First-principles data

a-SiO2 with 1.4 free OH/nm², ligand transfer O* + SOCl2 → O-SOCl* + Cl*, which hands Cl to a top Si atom (originally bonded to 4 O), 1.45 nm² surface cell; transition-state theory on ωB97M-V//r2SCAN+rVV10 (remark: not checked against measurements; one patch of a glass that a learned potential made; the barrier may be largely the molecule's release from another site; the site is in a strained three-membered ring; the surface is metastable, as it has a lower form); log10 of the rate in s⁻¹ at which a free site reacts over the barrier with the gas at 1 Torr, 150 °C: -13.3; log10 of the rate in s⁻¹ at which a free site reacts over the barrier with the gas at 1 Torr, 250 °C: -10.7; log10 of the rate in s⁻¹ at which a free site reacts over the barrier with the gas at 1 Torr, 350 °C: -8.9; log10 of the first-order rate constant in s⁻¹ for reaction of the adsorbed reactant at 150 °C: -9.4; log10 of the first-order rate constant in s⁻¹ for reaction of the adsorbed reactant at 250 °C: -5.1; log10 of the first-order rate constant in s⁻¹ for reaction of the adsorbed reactant at 350 °C: -2.2